{"compound": "Sc3CoIn2", "space_group": "P4/mmm", "system": "(110) surface, 6.7 Å film", "method": "hybrid DFT (HSE06)", "remark": "doubtful: it includes the strain energy of another functional's geometry", "surface energy [J/m2]": 1.4}
{"compound": "CoNi", "space_group": "P-6m2", "system": "(11-20) face, t_film = 3.7 Å", "method": "DFT-PBEsol", "surface energy [J/m2]": 2.9}
{"compound": "Al5Ni2Pt2Ru", "space_group": "P4mm", "system": "(110) face, t_film = 6.4 Å", "method": "hybrid DFT (HSE06)", "remark": "doubtful: it includes the strain energy of another functional's geometry", "surface energy [J/m2]": 1.6}
{"compound": "GeRh2SiZn4", "space_group": "P-6m2", "system": "(11-20) face, t_film = 6.1 Å", "method": "DFT (r2SCAN)", "remark": "doubtful: the cells may differ in a second way, such as a distortion that only some of them made, so their differences needn't come from the stated change", "surface energy [J/m2]": 1.4}
{"compound": "Sc2TiRu3Si3", "space_group": "Amm2", "system": "(010) surface, 5.8 Å film", "method": "hybrid DFT (HSE06)", "remark": "doubtful: it includes the strain energy of another functional's geometry", "surface energy [J/m2]": 2.4}
{"compound": "AlLaO6Ru2", "space_group": "Pmn2_1", "system": "(110) face, t_film = 8.9 Å", "method": "hybrid DFT (HSE06)", "remark": "doubtful: it includes the strain energy of another functional's geometry", "surface energy [J/m2]": 1.0}
{"compound": "Mo6Ta", "space_group": "I4/mmm", "system": "(100) face, t_film = 6.3 Å", "method": "SevenNet-0 (machine-learned potential)", "surface energy [J/m2]": 3.0}
{"compound": "BInP2", "space_group": "P3m1", "system": "(11-20) face, t_film = 5.4 Å", "method": "hybrid DFT (HSE06)", "remark": "doubtful: it includes the strain energy of another functional's geometry", "surface energy [J/m2]": 0.2}
{"compound": "MnFe2PdNi2", "space_group": "P4mm", "system": "(110) surface, 7.4 Å film", "method": "DFT (r2SCAN)", "remark": "doubtful: it includes the strain energy of another functional's geometry", "surface energy [J/m2]": 1.9}
{"compound": "AcCFN2", "space_group": "P2_1/m", "system": "(010) face, t_film = 6.2 Å", "method": "SevenNet-0 (machine-learned potential)", "surface energy [J/m2]": 0.6}
{"compound": "Al2BP3", "space_group": "Imm2", "system": "(100) face, t_film = 3.6 Å", "method": "SevenNet-0+D3(BJ) (machine-learned potential)", "surface energy [J/m2]": 0.9}
{"compound": "AlLa5Zn4", "space_group": "P4/mmm", "system": "(110) face, t_film = 10.4 Å", "method": "r2SCAN+SOC", "surface energy [J/m2]": 0.8}
{"compound": "CeNiSb2", "space_group": "P4/nmm", "system": "(101) face, t_film = 11.8 Å", "method": "SevenNet-0 (machine-learned potential)", "surface energy [J/m2]": 0.6}
{"compound": "MgCdS2", "space_group": "Cm", "system": "(010) surface, 4.1 Å film", "method": "hybrid DFT (HSE06)", "surface energy [J/m2]": 0.4}
{"compound": "WC-type ruthenium monoboride", "system": "(11-20) face, t_film = 8.5 Å", "method": "DFT (r2SCAN)", "surface energy [J/m2]": 3.1}
{"compound": "Au2Y3Zn3", "space_group": "Cmcm", "system": "(010) face, t_film = 10.3 Å", "method": "DFT (r2SCAN)", "surface energy [J/m2]": 1.0}